Calculations on PF3 (Ama2) with BEEF-vdW yield a volume of 18.6 Å³ per atom.
With SevenNet-l3i5 (machine-learned potential), we obtain for As3Cd3SSc3Se2 (Cm, #8) a volume of 28.9 Å³ per atom.